Calculations on Nb2S5 (C2/c) with PET-OMat-S (machine-learned potential) yield a volume of 25.1 A^3/atom. With PET-MAD-S 1.6 (machine-learned potential), we obtain for ordered Mg0.5Zn0.5S0.75Se0.25 (Pm, #6) a volume of 22.0 A^3/atom. Calculations on Ca3ZnO4 (Pm) with DFT-PBEsol yield a volume of 15.0 A^3/atom. With DFT (LDA), we obtain for AuAgCl6 (P312, #149) a volume of 21.5 A^3/atom. With DFT-PBEsol, we obtain for Ti7InN2 (Fm-3m, #225) a volume of 14.2 A^3/atom. With rVV10, we obtain for Ir3Ga (Cmmm, #65) a volume of 15.0 A^3/atom. Calculations on V3W2 (I4/mmm, #139) with DFT-HSE06 yield a volume of 14.1 A^3/atom. Calculations on NbSnS2Se2 (P-3m1, #164) with vdW-DF2 yield a volume of 25.4 A^3/atom. With DFT-r2SCAN, we obtain for TaNi5 (F-43m, #216) (uniaxially strained by +1.2% along [111]) a volume of 11.6 A^3/atom. Calculations on CsCo2P2 (I4/mmm) with DFT-r2SCAN yield a volume of 19.7 A^3/atom. Calculations on Sr4Au6GaSi (Fmm2, #42) with DFT-HSE06 yield a volume of 25.2 A^3/atom. With PET-OMat-S (machine-learned potential), we obtain for Ru2W3CN4 (P3m1, #156) a volume of 10.6 A^3/atom. Calculations on TiCuAl3 (P3m1, #156) with EAM (force field) yield a volume of 17.6 A^3/atom. Calculations on BeSe (P-3m1, #164) with rev-vdW-DF2 yield a volume of 18.4 A^3/atom. With PET-OMat-S (machine-learned potential), we obtain for BiCuO4 (Cmmm, #65) a volume of 12.3 A^3/atom. With PET-MAD-S 1.6 (machine-learned potential), we obtain for ordered Sn0.125Ge0.125Si0.75 (Pm, #6) a volume of 22.1 A^3/atom.